Computed values

With r²SCAN+D4, we obtain for TaTe (space group P4/nmm, tetragonal) an average volume per atom of 24.1 Å³ per atom.

Calculations on MgB2Se4 (space group I-4) with r²SCAN+rVV10 yield an average volume per atom of 19.4 Å³ per atom.

With r2SCAN, we obtain for Zr$_3$B$_4$S (space group R-3m, rhombohedral) an average volume per atom of 12.1 Å³ per atom.

With HSE06, we obtain for Ag$_2$CuAsS$_4$ (space group I-42m, tetragonal) an average volume per atom of 21.4 Å³ per atom.

Calculations on Lu$_2$Sc$_2$SiBiTe$_2$ (space group Cmmm, orthorhombic) with r2SCAN yield an average volume per atom of 25.8 Å³ per atom.

With r2SCAN, we obtain for CaPt$_4$Sn$_{12}$ (space group Im-3, cubic) an average volume per atom of 25.0 Å³ per atom.

Calculations on SrGe$_5$(P$_2$Se$_6$)$_3$ (space group Pc, monoclinic) with r²SCAN+rVV10 yield an average volume per atom of 25.5 Å³ per atom.

With r2SCAN, we obtain for Zr$_4$C$_3$O (space group Pm-3m, cubic) an average volume per atom of 12.8 Å³ per atom.